{"formula": "Ca2Ni3GaGe4", "sg": "P-4m2", "xc": "r2SCAN", "incompressibility [GPa]": 99}